Simulation summary

At the r2SCAN-D4//ωB97X-D3(BJ) level, gaseous Ru(PhEt)(cod) (name: (1,5-cyclooctadiene)(ethylbenzene)ruthenium) (remark: not checked against measurements; the ion is at best metastable) shows an E(neutral) − E(anion) at the anion's equilibrium geometry of 0.37 eV.

According to r2SCAN+rVV10 on rev-vdW-DF2 geometries, an ordered monolayer of the phosphonic acid C6H6F9O3P (R-PO(OH)2 → RPO3H* + H*, R = 1H,1H,2H,2H-perfluorohexyl, H* on a surface anion) on clean (-111) surface of monoclinic HfO2 (remark: not checked against measurements; a small difference, which magnifies errors; at one density or more, protons moved, so the layer isn't quite the equation's product) has an incremental reaction energy per added molecule (2.29 → 3.44 nm⁻², negative if exothermic) of -2.9 eV.

According to r2SCAN+rVV10//rev-vdW-DF2, the reaction NiO(Cp)* → NiO* + (Cp)* on Ni(111) (remark: the same calculation in rev-vdW-DF2 missed its lab check) has a barrier height from the adsorbed reactant to the transition state of 0.46 eV.

According to LAK on r2SCAN geometries, an O atom (bonded to 2 In and 2 Zn at 1.90 to 2.17 Å) in low-density non-crystalline InGaZnO4 (mass density 5.24 g/cm³) (non-defective cell, melt-quench realization 6) (remark: such values missed their lab check; a learned potential made the glass) has a ¹⁷O quadrupole coupling constant (C_Q) of 1.97 MHz.

According to RPBE ΔSCF on r2SCAN+rVV10 geometries, a surface Mo atom (bonded to H and 10 Mo; level with the adsorbate-free surface's top heavy atom; one of 2 alike) beside reacted BuSH (split into C4H9S (on Mo) and H (on Mo)) on clean Mo(110) surface (areal coverage of 0.89 per square nanometer) (remark: its lab check passed, but had no case like this; other products may be lower) has a binding energy of the Mo 3d5/2 photoemission line (zero at the Fermi level, calibrated using one measured line) of 227.73 eV and a Mo 3d5/2 core-level shift with respect to the substrate line of -0.17 eV.

At the harmonic transition-state theory on RPBE//rev-vdW-DF2 level, the elementary step CF2O* + * → CF2* + O* on Ru(0001) shows a log10(k_f/s⁻¹) at 200 °C of 5.8, a log10(k_f/s⁻¹) at 300 °C of 7.1, a log10(k_f/s⁻¹) at 400 °C of 8.0, a log10 k_b (s⁻¹ per site, unit coverages) at 300 °C of 2.8 and a log10 of the fraction of gas-phase collisions with the surface that lead to reaction at 300 °C of -10.3.

According to PBEsol on HSE06 geometries, interstitial F paired with interstitial O in 4H-silicon carbide (4H polytype, charge 0, spin 1/2, about Cs symmetry, nucleus: Si with 1 O at 1.75 Å, 1 F at 1.80 Å and 3 C at 1.89 Å, 2.72 Å from the atom with the most spin) (remark: this charge is never the stable one) has a N↑ − N↓ in the atom's Voronoi cell of 0.020 electrons.

According to rev-vdW-DF2//r2SCAN+rVV10, (1,3-cyclohexadiene)(p-cymene)ruthenium adsorbed on a full inhibitor layer of (dimethylamino)trimethylsilane (bound by SiMe3(NMe2) + H* → SiC3H9* + C2H7N; 2.8 per nm²), less one molecule per cell, on amorphous SiO2 with 4.1×10¹⁴ OH/cm² (1.45 nm² supercell) (remark: not checked against measurements; one patch of a glass that a learned potential made; the slab has a lower form) has an E_ads of the molecule (negative = bound) of -0.79 eV.

At the r2SCAN on HSE06 geometries level, a Si vacancy defect in zircon-type hafnium silicate (charge -1, spin 1/2, about C1 symmetry, nucleus: Hf with 8 O at 2.08 to 2.26 Å, 3.08 Å from the atom with the most spin) (remark: the isotropic part lacks core polarization) shows an isotropic hyperfine coupling constant of ¹⁷⁷Hf of -5.81 MHz and a dipolar ¹⁷⁷Hf hyperfine coupling constant T (A∥ = a_iso + 2T) of 0.52 MHz.

At the r2SCAN+rVV10 level, AlMe3 adsorbed on a free monolayer of h-BN (molecular adsorption, coverage 0.74 nm⁻²) shows a net Bader charge of the adsorbate of 0.01 e and a change in vacuum level on adsorption of 0.44 eV.

At the r2SCAN+rVV10 level, the etch step *AlF + HCl(g) → *AlF-Cl + H (on 1 N) (HCl splitting its H-Cl bond) on (10-10) face of AlN with one F adsorbed on each topmost Al site and one H on each topmost N site (0.93 nm² surface cell) shows an E_HOMO (slab, before reaction, vs. vacuum) of -8.55 eV, a lowest unoccupied orbital energy of the initial slab on the absolute vacuum scale of -3.28 eV and a dipole change Δμ per cell along the outward surface normal (TS minus starting surface) of 0.19 e Å.

At the GGA-PBEsol level, TiO2:La (rutile, 2 La_Ti + 1 V_O in 16 f.u.) (lowest-energy arrangement identified, unstressed, P1, a ≤ b in the ideal rutile setting, single-domain constant-strain response at 0 K) (remark: the same calculation in r2SCAN+rVV10 missed its lab check; the rutile cell is partly reconstructed; the rutile cell can't hold a distortion that may lower it; undoped rutile TiO2 comes out much too soft) shows an effective k value along c over ±1 MV/cm of 89.1, a ΔP_c at 1 MV/cm (E ∥ c, stiffer sense) of 7.30 μC/cm2, a dielectric energy density at 1 MV/cm along the stiffer of the ±c directions of 3.69 J/cm³, a dielectric polarization induced by a c-axis bias of 1 MV/cm of the softer polarity of 8.30 μC/cm2 and a W_st at 1 MV/cm (field along the softer of ±c) of 4.34 J/cm³.